formula  symmetry  case  method  result  observed
barium dioxide  Cmcm  -  DFT (PBEsol)  density 4.555 g/cm³; mean distance to the nearest neighbour 1.869 Å; lattice constant a 5.936 Å; lattice constant b 7.967 Å; lattice constant c 5.221 Å; mean distance from Ba to its 8 nearest neighbours 2.697 Å  BaO2 (tetragonal, I4/mmm): density 5.43 g/cm³
PdAuSn4Bi4 intermetallic  P222_1  SL with (m, n) = (2, 2)  DFT (PBEsol)  volume 26.2 Å³ per atom  -